When the reaction O-SiH2(NHtBu)* + MeOH → O-SiH2(OMe)* + tBuNH2 (co-reactant's ligand exchange; following O-H* + SiH2(NHtBu)2 → O-SiH2(NHtBu)* + tBuNH2; the grafted Si is bonded to one O of the surface) on α-cristobalite SiO2(101) with 4.9 single silanols per nm² (1.63 nm² cell) is calculated with HSE06-D3(BJ)//r²SCAN+rVV10 with a CCSD(T) cluster correction (remark: r2SCAN+rVV10 missed its lab check on barriers; a higher saddle may lie on the way; the by-product is still bonded; the saddle covers only part of the step), the reverse barrier (from the adsorbed products) is 0.22 eV.
We ran r2SCAN on vacant O site near the boundary between non-crystalline La₂O₃ and non-crystalline SiO₂ (0.3 Å into the amorphous SiO2 from interface 1, total charge 0, reaction: the O vacancy + H2 → 2 H on its cations) (remark: one path at one site in one model; the H2 is bound to the site; not checked against measurements) and found that its reverse barrier is 0.93 eV.
When a Si dangling bond (backed by three Si) near the interface of Al2O3 on Si(001) (0.5 Å into the Si from interface 2, the lower (001) face of Si against Al2O3, total charge 0, reaction: among the atoms of Si-Cl + H2O, a step that breaks Si-Cl, Al-O and O-H and forms Si-O, Al-Cl and O-H) is calculated with RPBE (remark: one path at one site in one model; a more direct path may be much lower; the products have a lower arrangement; not checked against measurements), the reverse barrier is 0.89 eV.
We ran RPBE//r²SCAN+rVV10 on the reaction O-H* + O-AlMe2* → (O)2AlMe* + CH4 (later ligand exchange; following O-H* + AlMe3 → O-AlMe2* + CH4; the grafted Al is bonded to two O and one OH of the surface) on hydroxylated m-HfO₂(001) surface with 7.6 nm⁻² of bridging OH (1.06 nm² cell) (remark: r2SCAN+rVV10 missed its lab check on barriers; other bonds change too) and found that its reverse barrier (from the adsorbed products) is 2.02 eV.
We ran RPBE//r²SCAN+rVV10 on the etch step (*N)2SiF2 + HCl(g) → (*N)SiClF2 + *NH (HCl breaking the Si-N back bond; once the site has reacted with 1 HF; the site also has a dative bond to *NH2) on β-Si₃N₄(0001) slab covered with 6.0 F/nm² and 6.0 NH/nm² (1.50 nm² cell) (remark: r2SCAN+rVV10 missed its lab check on barriers; other bonds change too) and found that its reverse barrier is 3.93 eV.
When O vacancy close to the In₀.₅Ga₀.₅As(110)/Al₂O₃ interface (0.3 Å into the amorphous Al2O3 from interface 1, the upper (110) face of In0.5Ga0.5As against Al2O3, total charge +1, reaction: H in the O vacancy → the vacancy + H on a nearby anion) is calculated with HISS (remark: one path at one site in one model; may include a change elsewhere in the stack; the climb out of an intermediate well exceeds this barrier; more than one step, with one saddle converged; the products have a lower arrangement; not checked against measurements), the reverse barrier is 0.14 eV.
We ran HISS on a regular Si-O bond near the interface of amorphous Al2O3 on amorphous SiO2 (0.4 Å into the amorphous Al2O3 from interface 1, total charge 0, reaction: Si-O + HF → Si-F + H-O) (remark: one path at one site in one model; an end point may not be fully relaxed; not checked against measurements) and found that its reverse barrier is 0.84 eV.
We ran r2SCAN on a regular Al-O bond near the interface of Al₂O₃ on Ge(001) (0.9 Å into the amorphous Al2O3 from interface 1, the upper (001) face of Ge against Al2O3, total charge 0, reaction: Al-O + H2O → Al-OH + H-O) (remark: one path at one site in one model; an end point may not be fully relaxed; the end is hardly a minimum; the climb out of an intermediate well exceeds this barrier; more than one step, with one saddle converged; not checked against measurements) and found that its reverse barrier is 0.01 eV.